Computed values

crystal  system  functional  remark  transition-state energy relative to the separately adsorbed reactants [eV]
conversion of adsorbed RhF6 and adsorbed zinc into adsorbed RhF5 and adsorbed ZnF on Rh(111)  -  RPBE//rev-vdW-DF2  the path may rise further; a lower minimum lies just before the saddle; only an estimate, as no saddle converged; the top lies below the separated reactants or products  -0.13
conversion of adsorbed CH2CHCHCH2 and adsorbed oxygen into adsorbed CH2CHCHCH and adsorbed OH on Ru(10-11)  -  rev-vdW-DF2  this method missed its lab check  1.34
Al(CH3)_ads + H_ads → Al_ads + CH4_ads on aluminum-terminated Al3Ti(110)  -  r2SCAN+rVV10//rev-vdW-DF2  the same calculation in rev-vdW-DF2 missed its lab check; a lower path, on which other bonds change too, may exist  1.91
the reaction Ti(N(CH3)2)4* + H* → Ti(N(CH3)2)3* + HN(CH3)2* on Al-terminated γ-TiAl(110)  -  optB88-vdW//rev-vdW-DF2  the same calculation in rev-vdW-DF2 missed its lab check; a lower path, on which other bonds change too, may exist  1.68
c-[C(CHCH2)CHCHCHCH]* + O* → c-[C(CHCH)CHCHCHCH]* + OH* on Mo(110)  -  rev-vdW-DF2  this method missed its lab check  1.32
c-[C(C)CHCHCHCH]* + O* → c-[C(C)CCHCHCH]* + OH* on Ir(111)  -  RPBE//rev-vdW-DF2  -  1.34
the reaction Co(EtCp)2* + H* → Co(EtCp)* + EtCpH* on Al/Co-terminated CoAl(110)  EtCpH: 1-ethylcyclopentadiene  rev-vdW-DF2  this method missed its lab check; DFT didn't follow the whole path  1.34
reaction NH3* + I* → NH2* + HI* on Si-terminated ZrSi2(021) (axes c < a < b)  -  RPBE//rev-vdW-DF2  -  1.51